Within PET-MAD-S 1.6 (machine-learned potential), Ti2VC2Si (P3m1) is found to have an E_f of -0.84 eV atom⁻¹. Within PET-OMat-S (machine-learned potential), La2TeSeH2 (P-6m2) is found to have an E_f of -1.40 eV atom⁻¹.